{"formula": "MnPtNiGa", "sg": "F-43m", "case": "at 12 GPa", "xc": "DFT-PBEsol", "net magnetic moment μ [Bohr magnetons per atom]": 1.00}
{"formula": "PbMn₂F₆", "sg": "P-31m, No. 162", "xc": "MS-PBEl", "net magnetic moment μ [Bohr magnetons per atom]": 1.11}
{"formula": "CrMoF₆", "sg": "R-3, No. 148", "xc": "DFT-PBEsol", "net magnetic moment μ [Bohr magnetons per atom]": 0.75}
{"formula": "Mn2As2O7", "sg": "C2/m", "case": "spins ferromagnetic", "xc": "LDA+U", "net magnetic moment μ [Bohr magnetons per atom]": 0.91}
{"formula": "Tl₃MnCl₅", "sg": "I4/mcm, No. 140", "xc": "HISS", "net magnetic moment μ [Bohr magnetons per atom]": 0.56}
{"formula": "WCo₃", "sg": "P-6m2, No. 187", "xc": "WC", "net magnetic moment μ [Bohr magnetons per atom]": 0.90}
{"formula": "BaGd₂Te₃", "sg": "C2/m, No. 12", "xc": "DFT-HSE06", "net magnetic moment μ [Bohr magnetons per atom]": 0.00}
{"formula": "Ir₁₂FeCo₂", "sg": "I4/m, No. 87", "xc": "DFT-r2SCAN", "net magnetic moment μ [Bohr magnetons per atom]": 0.56}
{"formula": "Pb₂CoSbO₆", "sg": "Fm-3m, No. 225", "xc": "WC", "remark": "doubtful: the cells may be in different spin or electronic states, so their differences needn't come from the stated change", "net magnetic moment μ [Bohr magnetons per atom]": 0.38}
{"formula": "CuZn2P2O8", "sg": "P-1", "case": "-3.6% biaxial strain in the (100) plane, other dimensions held", "xc": "DFT-HSE06", "net magnetic moment μ [Bohr magnetons per atom]": 0.08}
{"formula": "Cr₅Rh", "sg": "P4/mmm, No. 123", "xc": "MS2", "remark": "doubtful", "net magnetic moment μ [Bohr magnetons per atom]": 0.54}
{"formula": "BaRuNi₃O₈", "sg": "R-3m, No. 166", "xc": "DFT-HSE06", "net magnetic moment μ [Bohr magnetons per atom]": 0.46}